- monoclinic As10 Be10 Mn4 Sr1 (No. 12): r²SCAN density 4.66 g/cm³, energy above competing phases 41 meV/atom, cohesive energy 3.59 eV/atom
- triclinic Ag1 Cu4 O12 Ta3 (No. 2): r2SCAN+U calculated band gap 1.59 eV
- orthorhombic Ag1 Ba1 Na1 (No. 63), (010)-oriented surface: r²SCAN surface energy 0.27 J/m²
- orthorhombic Cu1 Na1 Si1 (No. 62): r2SCAN, for the best-conducting or the mean polarisation (remark: above a zero of ε1 at 0.81 eV that is too damped to count) energy of the lowest plasmon for the best-conducting or the mean polarisation 13.20 eV